DFT results

## β-phase Ga₂O₃(010) surface after hydroxylation, with areal densities of 5.8 nm⁻² for terminal OH and 5.8 nm⁻² for bridging OH, reaction O-GaMe2* + O → O-GaOMe* + Me (ligand's substitution by a radical; following O-H* + GaMe3 → O-GaMe2* + CH4; the grafted Ga is bonded to one O and one OH of the surface), surface cell area 1.37 nm²
r2SCAN+rVV10 results
length of the newly formed Ga-O bond in the product: 1.87 Å

## InGaZnO₄ (amorphous, OH coverage 6.9 nm⁻²), reaction OH* + MeOH → OMe* + H2O (surface group's replacement), 1.16 nm² surface cell
r2SCAN+rVV10 results
remark: one patch of a glass that a learned potential made
new Ga-O bond length in the product: 1.80 Å
new H-O bond length in the product: 0.97 Å